Computed values

We ran HSE06 on PtPdNi₃ in Imm2, orthorhombic and found that its magnetization M is 0.67 Bohr magnetons per atom.